Computed values

Crystal; System; Functional; Remark; Result
Si2N2O; recoiling Si atom, sinoite structure, axes c < b < a, bonded to 3 N and 1 O, 200-atom cell at 0 K, kicked along [0.15 0.22 -1], 48° from pointing at a bonded neighbour, on a line that passes 0.8 Å from the N atom 3.1 Å ahead, one trajectory after a recoil of 61.6 eV; r2SCAN molecular dynamics; -; "number of displaced atoms remaining (interstitial, off-site or antisite) 2; number of same-species replacements 1; final PKA displacement 0.3 Å"
α-cristobalite SiO2(101) surface with 4.9 single silanol groups/nm²; "reaction Ge-O-H* + Ti(OMe)4 → Ge-O-Ti(OMe)3* + MeOH (next cycle's ligand exchange; following O-H* + GeCl4 → O-GeCl3* + HCl and then O-GeCl3* + H2O → O-GeCl2(OH)* + HCl and then O-GeCl2(OH)* + H2O → O-GeCl(OH)2* + HCl and then O-GeCl(OH)2* + H2O → O-Ge(OH)3* + HCl; the grafted Ge is bonded to one O of the surface), 1.63 nm² surface cell"; r2SCAN+rVV10; -; "post-reaction HOMO level of the slab relative to E_vac (any gaseous by-product removed) -6.96 eV; post-reaction slab LUMO (vs. vacuum, any volatile product removed) -2.27 eV; difference in surface-normal dipole per cell, reacted surface without any gaseous product minus the step's starting surface (positive towards the vacuum) 0.17 e Å"
Mo(110) (clean); band of the symmetric C-H stretch of CH3 bonded to C (2 modes per cell) at the reacting site after the step Ru(dmbd)(CO)3 → Ru(dmbd)(CO)2* + CO* (dmbd = 2,3-dimethylbutadiene), 1.1 nm² supercell; GGA-PBEsol; the product may have lower forms; average interatomic distance in the bonds that stretch 1.106 Å
amorphous In-Ga-Zn oxide (In:Ga:Zn = 1:4:1); "In atom (neighbours O at 2.12, 2.13, 2.16 and 2.27 Å; H at 1.77 Å; nearest metal Ga at 3.17 Å; 1.77 Å from the defect) at an O vacancy holding two H (charge 0; as two H on metals; the missing O was bonded to 1 In, 1 Ga and 1 Zn; nearest metals Ga at 1.7 Å, Zn at 2.1 Å, In at 2.3 Å, Ga at 3.3 Å and Ga at 3.7 Å)"; LAK on r2SCAN geometries; "such values missed their lab check, which had only other elements; a learned potential made the glass"; "¹¹⁵In NQCC (C_Q) 319 MHz; asymmetry parameter η of the electric field gradient tensor 0.69"
V single atom on freestanding graphene with a one-hexagon pore whose 6 edge atoms are singly passivated by F; -; RPBE on r2SCAN+rVV10 geometries; "the same calculation in r2SCAN+rVV10 missed its lab check; a lower state that displaces an atom of the sheet isn't counted"; "E_b at the lowest-energy site, relative to the free atom (positive = bound) 0.49 eV; energy at the most stable site relative to an adatom on the pristine sheet 0.17 eV"
reaction Co(acac)3* → Co(CH3C(O)CHC(CH2)O)(acac)2* + H* on Co/Si-terminated CoSi(100) precovered with 5.1 Cl per nm²; 1.56 nm² cell, acac: acetylacetonate; rev-vdW-DF2; "this method missed its lab check on clean surfaces' barriers; it binds differently on the clean surface"; transition-state destabilization relative to the clean surface, both energies referenced to the gas (positive = less stable) 2.49 eV
gaseous TiCpCl; name: chloro(cyclopentadienyl)titanium; G0W0@ωB97X-D3(BJ)//ωB97X-D3(BJ); not checked against measurements; "electron binding energy of occupied level 7, numbered downward from the highest with degenerate levels taken together 13.7 eV; electron binding energy of occupied level 8, numbered downward from the highest with degenerate levels taken together 13.9 eV; electron binding energy of occupied level 9, numbered downward from the highest with degenerate levels taken together 14.3 eV; electron binding energy of occupied level 10, numbered downward from the highest with degenerate levels taken together 18.1 eV; electron binding energy of occupied level 11, numbered downward from the highest with degenerate levels taken together 18.5 eV; electron binding energy of occupied level 12, numbered downward from the highest with degenerate levels taken together 23.1 eV"
aqueous conversion of [Cu(C2H3O2)3(H2O)2]⁻ (square pyramidal, doublet, ligand bound by 3 carboxyl O) to [Cu(C2H3O2)3]⁻ (square planar, doublet, ligand bound by 4 carboxyl O); "balanced by liquid water; ligand, in any protonation state: acetate"; r2SCAN-D4/SMD//B3LYP-D4 with no outer waters; not checked against measurements; change in standard Gibbs free energy at 25 °C 0.5 kJ mol⁻¹
bixbyite indium(III) oxide; Ru_In, In site surrounded by 6 O atoms averaging 2.18 Å away, m_tot(q = +1) = 2 μB, m_tot(q = 0) = 1 μB; HISS; -; "configuration-coordinate difference ΔQ between the q = +1 and q = 0 equilibrium geometries 1.47 amu^½ Å; max. atomic displacement, +1/0 0.14 Å"
hydroxylated monoclinic ZrO2(-111), with 4.5 bridging OH per nm²; "N atom (in C4H12N2Zr; bonded to 2 C and Zr, and to Zr of the surface) of the adsorbed product of the step O-H* + O-Zr(NMe2)3* → (O)2Zr(NMe2)2* + HNMe2 (earlier: Zr(NMe2)4 binds at O-H and loses NMe2 as HNMe2), coverage 0.75 per nm²"; r2SCAN+rVV10; the product may have lower forms; "d_min(N–C) 1.46 Å; maximum N–C bond length 1.47 Å; bond length d(N-Zr) 2.24 Å; N–Zr bond length to the surface 2.39 Å; height h above the top non-H atom of the adsorbate-free slab 1.1 Å"
the aqueous cleavage of the Si-N bond of Si(OH)3-NHSiH3 (a cluster model of silicon nitride) by acid hydrolysis with H3O⁺; 6 further explicit waters, etchant at 1 mol/L, associative path; ωB97M-V/C-PCM//B3LYP-D4; "this method missed its lab check; the change with temperature is unreliable; ωB97M-V's Si-N barriers are far below those from measured etch rates"; "log10 of the reaction rate per bond in 1/s from the Eyring equation at 80 °C with 1 M etchant 6.2; log10 of the reaction rate per bond in 1/s from the Eyring equation at 160 °C with 1 M etchant 5.5"
0.25 ML O(fcc)/Ir(111)-(2×2); N atom (bonded to 2 C and Si, and to Ir of the surface) of intact adsorbed SiH3(NMe2), adsorbed at a surface density of 0.98 × 10¹⁴ per cm²; PBEsol ΔSCF on r2SCAN+rVV10 geometries; "not checked against measurements; at best metastable, as a reacted form is lower"; core-level N 1s binding-energy shift (relative to N bonded to 2 C and Si in gaseous SiH3(NMe2), after adding the adsorbate-free surface's work function) 0.48 eV